At the DFT-HSE06 level, PbSn2S2Se in Cmc21 shows a calculated electronic band gap of 1.1 eV.
According to AM05, ordered BaAl0.5Ga0.5SnH in P3m1, no. 156 (superlattice, 2/2 stacking) (remark: doubtful: it includes the strain energy of another functional's geometry) has a heat of formation of -0.6 eV/atom.
According to DFT-r2SCAN, ordered Zr0.5Ti0.5Al3 in I4mm, no. 107 (superlattice, 1/1 stacking) has a heat of formation of -0.5 eV/atom.
At the DFT-PBEsol level, Ti2W2Co2CuAg in Pm, no. 6 (superlattice, 2/2 stacking) shows an average distance from Cu to its 9 nearest neighbors of 2.588 Å and an average distance from Ag to its 9 nearest neighbors of 2.705 Å.
According to DFT-PBEsol, W4Ni in I4/m, no. 87 has a calculated electronic band gap of 0.0 eV.
According to evGW0@r²SCAN, PbCdSTe in R3m, no. 160 has a calculated electronic band gap of 1.5 eV.
According to PET-MAD-S 1.6 (machine-learned potential), CVMo in P3m1, no. 156 (superlattice, 1/1 stacking) has a shear modulus (VRH average) of 121.7 GPa, an isotropic Young's modulus in the Voigt–Reuss–Hill (VRH) scheme of 311.0 GPa, a highest Γ-point phonon frequency of the simulation cell of 658.9 cm-1, a Hill-averaged Poisson ratio of 0.278, an aggregate compressional wave velocity V_P of 7.234 km/s and a S-wave velocity of the polycrystalline material of 4.013 km/s.
According to HISS, Sc4FeCo in I422, no. 97 has a calculated electronic band gap of 0.0 eV.